Calculated properties

rhombohedral aluminum carbide (R-3m) (+3.6% biaxial strain in the (11-20) plane) was studied in WC (remark: doubtful), where its orientationally averaged effective hole mass (harmonic average) equals 0.618 mₑ. NaLaTi2O6 (Amm2) (+5.4% shear strain between [010] and [001]) was studied in AM05 (remark: doubtful), where its orientationally averaged effective hole mass (harmonic average) equals 1.338 mₑ.